Computed values

ScSbS₃ (P2₁/m) was studied in the RPA on parting layers (on PBEsol's orbitals, with r2SCAN+D4's spacing and relaxation), where its RPA interlayer binding energy equals 15.1 meV/Å².
Y2CI2 (P-3m1) was studied in the RPA on parting layers (on PBEsol's orbitals, with r2SCAN+rVV10's spacing and relaxation), where its RPA interlayer binding energy equals 11.1 meV/Å².